DFT results

We ran r2SCAN on Rb2NaRhH6 in P-3m1 and found that its absolute value of eQV_zz/h at the hydrogen nucleus is 0.067 MHz and its highest nuclear quadrupole resonance frequency of hydrogen is 0.053 MHz.
We ran r2SCAN on Sr₂HfPt₄Ga₃ in No. 115 and found that its electronic density of states at the Fermi level N(EF) is 0.65 per eV per atom.